{"compound": "AlLiCs2Cl6", "space_group": "Fm-3m, No. 225", "method": "r2SCAN", "average volume per atom [Å³/atom]": 25.8}
{"compound": "PdHf2H2", "space_group": "I4/mmm, No. 139", "system": "element: H", "method": "PET-MAD, harmonic (on a structure that the potential relaxed and DFT didn't)", "MLIP-predicted lowest ω_opt(Γ) (< 0 if imaginary) [cm-1]": 87, "MLIP highest zone-center phonon frequency without the non-analytical correction [cm-1]": 1111, "minimum phonon frequency over cell-doubling q-points with a machine-learned interatomic potential (negative values denote imaginary frequencies) [cm-1]": 35, "imaginary soft-mode frequency from an ML potential (most negative value, 0 if none) [cm-1]": 0, "maximum phonon frequency (machine-learning potential) [cm-1]": 1133, "⟨ω_ph⟩ (ML potential) [cm-1]": 477}
{"compound": "LaKGe4", "space_group": "P-3m1, No. 164", "method": "r2SCAN", "density ρ [g/cc]": 4.96, "E_compound − E_competing phases [meV per atom]": -15, "cohesive energy per atom [eV per atom]": 3.87, "density of states at the Fermi energy [per eV per atom]": 0.07}
{"compound": "CsBrF6", "space_group": "R-3, No. 148", "system": "gap: own, wavelength: 589, thickness: 500", "method": "r2SCAN+rVV10", "calculated energy of the absorption threshold above the fundamental gap [eV]": 0.00, "calculated Kane energy E_P of the lowest direct interband transition [eV]": 1.06, "refractive index n (λ = 589 nm)": 1.87, "birefringence (λ = 589 nm)": 0.001}
{"compound": "PbBi2OS3", "space_group": "P4/nmm", "method": "r2SCAN+rVV10", "net magnetization [μB/atom]": 0.00}
{"compound": "Li3AlF6", "space_group": "C2", "method": "PBEsol", "E_form [eV per atom]": -3.20, "observed": "Li3AlF6 (rhomb): formation enthalpy -3376.5 kJ/mol (298 K)"}
{"compound": "PtMgSi", "space_group": "Pnma, No. 62", "method": "PBE", "net magnetization [μB/atom]": 0.00}
{"compound": "GaInSi2Te6", "space_group": "R3, No. 146", "method": "r2SCAN+rVV10, averaged at 300 K", "average effective mass of holes [mₑ]": 0.56}
{"compound": "MnLiAs", "space_group": "P4/nmm, No. 129", "system": "element: Mn", "method": "PBEsol+U+V (U and V by linear response)", "maximum atomic moment m_max within PBEsol+U+V [μ_B]": 4.31}
{"compound": "BeMg2C", "space_group": "P6_3/mmc, No. 194", "method": "r2SCAN", "calculated bandgap [eV]": 0.00}
{"compound": "Hg3Tl", "space_group": "Pm-3m", "method": "PBEsol with the coupling to phonons", "Sommerfeld constant γ [mJ/(mol K²)]": 5.30}
{"compound": "NbSeBr", "space_group": "R3m", "method": "r2SCAN+D4", "average volume per atom [Å³/atom]": 24.0}
{"compound": "Au2BaKSb2", "space_group": "P-3m1, No. 164", "method": "phonons alone in r2SCAN, at 300 K", "electronic mean free path ℓ at room temperature calculated with r²SCAN [nm]": 18.2}
{"compound": "BaB2C6", "space_group": "Fmm2, No. 42", "method": "r2SCAN", "net magnetization [μB/atom]": 0.00}
{"compound": "CdHgMgY", "space_group": "F-43m, No. 216", "method": "r2SCAN", "E_form [eV per atom]": -0.43}
{"compound": "RbKTe2", "space_group": "Pmc21", "method": "r2SCAN+rVV10", "calculated bandgap [eV]": 1.10}